formula & symmetry & case & theory & remark & work function Φ [eV] \\
\hline
Sn$_{4}$Co(0 0 1) slab & No. 142 & 17.3 Å film & HSE06 & - & 4.5 \\
CuPd$_{8}$ & - & (110) thin film, about 12 Å thick ({100} on the underlying cubic axes) & r2SCAN & - & 5.1 \\
Ca3Mg4La & P4/mmm & (110) surface, 8.3 Å film & r2SCAN+SOC & - & 3.2 \\
Cu$_{5}$Ru(1 0 0) slab & No. 12 & 7.7 Å film & r2SCAN & - & 4.7 \\
Sc4Co2Au & R-3m & (0001) surface, 7.1 Å film & HSE06 & - & 2.8 \\
Zn$_{2}$RuHf$_{3}$ & - & (110) thin film, about 9 Å thick, with Co for the outermost Ru & r2SCAN & - & 4.3 \\
CuHfSiAs(1 0 0) slab & No. 129 & 7.2 Å film & rMS-RPBEl & - & 4.4 \\
InTi$_{4}$ & - & (010) thin film, about 8 Å thick ({001} on the underlying tetragonal axes), with Al for the outermost In & PBEsol & - & 3.9 \\
Ir$_{4}$Ru$_{5}$(1 0 0) slab & No. 139 & 16.1 Å film & HSE06 & - & 4.5 \\
Al$_{4}$Co$_{3}$Mn(1 1 0) slab & No. 123 & 4.0 Å film & HSE06 & doubtful & 4.3 \\
TiMn2Ga5 & I4/mmm & (100) surface, 5.7 Å film & r2SCAN & doubtful & 4.4 \\
NiPdCo$_{6}$(11$\bar{2}$0) slab & No. 156 & 6.3 Å film & BEEF-vdW & - & 4.7 \\
NiPtFe & - & (100) thin film, about 8 Å thick (on the ordered crystal's own axes), with Pd for the outermost Fe & MS-PBEl & - & 4.9 \\
SrMgZn & P4/nmm & (100) surface, 9.0 Å film & r2SCAN+rVV10+SOC & - & 2.9 \\
NbVO$_{4}$(1 0 0) slab & No. 35 & 9.9 Å film & HSE06 & - & 4.5 \\
Sn$_{2}$Si$_{3}$C$_{2}$Ge$_{3}$(1 0 0) slab & No. 119 & 5.6 Å film & vdW-DF3-opt1 & doubtful: the cells may differ in a second way, such as a distortion that only some of them made, so their differences needn't come from the stated change & 4.9 \\